DFT results

compound & case & method & remark & zero-phonon line for hole capture in charge state +1 [eV] & E_rel (h⁺ capture at q = +1) [eV] & mean phonon energy ħω for hole capture at q = +1 [meV] & HR factor S, lower limit (h⁺ capture, charge state +1) & classical NMP hole-capture barrier (initial charge state +1) [eV] & spectral width of the emission at T = 300 K (h⁺ capture, initial q = +1) [eV] \\
\hline
wurtzite GaN & point defect Fe_i & r2SCAN with HSE06 band edges & a lower state may be missing & 1.74 & 0.64 & 60 & 10.8 & 0.46 & 0.51 \\